Task: estimate the PBE result for an indium dopant on a germanium site in Ge3 N8 Si3 (P-6, No. 174) (1 of 6 replaced) (remark: doubtful: the moment doesn't fit the electron count, so bands are partly filled on this k-mesh).
Answer: net spin moment of the cell 0.726 μB and largest spin moment on one atom 0.315 μB

Task: estimate the PBEsol result for neutral antisite aluminum on the phosphorus sublattice (next to 1 Al and 3 Ga) in Al1 Ga1 P2 (R3m, No. 160) (28 atoms per supercell) (remark: doubtful: the moment doesn't fit the electron count, so bands are partly filled on this k-mesh).
Answer: net spin moment of the cell 1.773 μB and largest spin moment on one atom 0.128 μB

Q: What does LDA give for a lead dopant on a gallium site in Al3 Ga1 N4 (P-42m, No. 111) (biaxial ε∥ = -3% on (001), doping level 1/4)?
A: The net spin moment of the cell is 0.969 μB and the largest spin moment on one atom is 0.331 μB.

Q: What does r²SCAN give for a neutral gallium vacancy (site 2 of 2) in Al1 Ga2 In3 N6 (Cm, No. 8) (36 atoms per supercell)?
A: The net spin moment of the cell is 3 μB and the largest spin moment on one atom is 0.556 μB.